{"compound": "Ni6InSb", "space_group": "Pmm2", "method": "DFT (r2SCAN)", "interband contribution to ε2 at 3 eV": 7.9, "interband contribution to ε2 at 5 eV": 8.1}
{"compound": "BaIn(BF4)F2", "space_group": "P1", "method": "DFT (r2SCAN)", "E_hull [meV per atom]": 52, "E_coh [eV per atom]": 4.99, "crystallographic density Dx [g/cm3]": 4.34}
{"compound": "Y2Cu(SO4)2(TeO3)2", "space_group": "P-1", "method": "hybrid DFT (HSE06)", "max abs(m) in Cu atomic spheres [μB]": 0.76}
{"compound": "Mg2ZnSb2", "space_group": "P3m1", "method": "DFT (r2SCAN)", "bulk-to-shear modulus ratio": 2.36, "speed of sound (longitudinal) [km/s]": 3.99, "shear wave velocity [km/s]": 2.08, "mean sound speed [km/s]": 2.32, "θ_Debye [K]": 237, "theoretical minimum κL [W/m·K]": 0.53}
{"compound": "Mg2SiS4", "space_group": "I-42m", "method": "DFT (r2SCAN)", "average Bader charge of Mg [e]": 1.68, "average Bader charge of Si [e]": 2.72, "average Bader charge of S [e]": -1.52}
{"compound": "C20H20Cl4I2N4", "space_group": "P-1", "method": "r2SCAN+rVV10", "E_hull [meV per atom]": 326, "E_coh [eV per atom]": 4.60, "crystallographic density Dx [g/cm3]": 2.08, "formation energy per atom including spin-orbit coupling [eV per atom]": -0.038}
{"compound": "LiCeF4", "space_group": "I4_1/a", "method": "r2SCAN+U", "depth of the other spin channel's band edge below the valence band maximum [eV]": 4.56, "conduction band edge splitting ΔEc between spin channels [eV]": 0.87}
{"compound": "Ni5PdBr12", "space_group": "C2/m", "method": "r2SCAN+U+rVV10", "calculated band gap [eV]": 1.17}
{"compound": "BaPtGa4", "space_group": "Cmcm", "method": "DFT (r2SCAN)", "real part of the dielectric function at 633 nm": -14, "imaginary part of the dielectric function at 633 nm": 20}
{"compound": "C13H13BrO3", "space_group": "Cc", "method": "hybrid DFT (HSE06)", "calculated minimum direct band gap [eV]": 4.98, "calculated band gap in the presence of spin-orbit coupling [eV]": 4.98}
{"compound": "Sc6Zn2ON", "space_group": "Fm-3m", "method": "DFT (r2SCAN)", "ωp [eV]": 2.26, "rms band velocity at the Fermi level [×10⁵ m/s]": 2.87, "product of electrical resistivity ρ and carrier mean free path λ [×10⁻¹⁶ Ω m²]": 27.7}
{"compound": "cubic LaNiO3", "method": "r2SCAN+U", "μ_0M_s [T]": 0.21, "spin polarization of the density of states at the Fermi level [%]": 100}
{"compound": "Pd3Ga2S2", "space_group": "R-3m", "method": "DFT (r2SCAN)", "CIELAB lightness L*": 71, "CIELAB a* (+ red, − green)": 2, "CIE 1976 b* coordinate": 4, "C*ab": 5}
{"compound": "C10H17N3O6", "space_group": "P-1", "method": "r2SCAN+rVV10", "V/N [Å³/atom]": 8.8}
{"compound": "Sr4CoTaO8", "space_group": "Cmmm", "method": "r2SCAN+U", "distance between the nearest cobalt and oxygen atoms [Å]": 1.90, "distance between the nearest tantalum and oxygen atoms [Å]": 1.95, "distance between the nearest strontium and oxygen atoms [Å]": 2.45}
{"compound": "AgCrMo2O8", "space_group": "P-3m1", "method": "r2SCAN+U", "magnetization M [μ_B/atom]": 0.00}